Calculated properties

Compound & Symmetry & System & Theory & Result \\
\hline
RuAlO$_4$ & P2$_1$/c & - & r2SCAN & net magnetic moment μ 0.46 μ_B/atom \\
tetragonal HfTiRhCu3 & P4mm, no. 99 & fixed HfTiRhAu3 cell & PBEsol+DMFT & largest paramagnetic-state d-shell local moment at long times 0.546 μB; maximum instantaneous local moment of a d shell 1.715 μB; quasiparticle mass renormalisation 1.560 \\
MgP2O6 & P-31m & on the lattice of MgAs2O6 & r2SCAN & bulk modulus K 94 GPa \\
Si$_3$As$_4$ & P$\bar{4}$3m & - & PET-OMat-S (machine-learned potential) & v$_L$ (polycrystal) 5.116 km/s; polycrystalline shear wave velocity 3.112 km/s; θ$_D$^el 364.8 K \\
AgCuAu$_2$Sn$_2$ & Immm & uniaxial strain ε = -1% along [100] & r2SCAN & D(E) averaged from about 0.2 eV below to about 0.2 eV above E$_F$ 0.317 states/eV per atom; strain energy 0.438 meV atom⁻¹; uniaxial normal stress (compression negative) -0.567 GPa \\
VGaSe$_2$ & R$\bar{3}$m & - & PET-OMAD-S (machine-learned potential) & atomic volume 19.7 Å³/atom \\
SrCaPb$_2$Te$_4$ & Imma & - & MACE-MPA-0 (machine-learned potential) & atomic volume 35.7 Å³/atom \\
PdSe & P6$_3$/mmc & - & BEEF-vdW & D(E) averaged from about 0.2 eV below to about 0.2 eV above E$_F$ 0.527 states/eV per atom; Fermi-surface average of v$_F$ 4.307 10⁵ m/s; Hill-averaged shear modulus G$_H$ 8.94 GPa; E$_{Hill}$ 26.04 GPa; c$_{11}$ 109.5 GPa; c$_{12}$ 103.7 GPa \\